CF3CHO* → CF3CO* + H* on Ru(0001) was studied in harmonic transition-state theory on optB88-vdW//rev-vdW-DF2 (remark: the same calculation in rev-vdW-DF2 missed its lab check on barriers), where its log10 of the forward rate constant in s⁻¹ (200 °C) equals 11.3, its log10 of the forward rate constant in s⁻¹ (300 °C) equals 11.7, its log10 of the forward rate constant in s⁻¹ (400 °C) equals 12.0, its log10 of the backward rate constant in s⁻¹ (300 °C, per site at unit coverages) equals 7.7 and its log10 of the reaction probability per collision from the gas (300 °C) equals 0.0.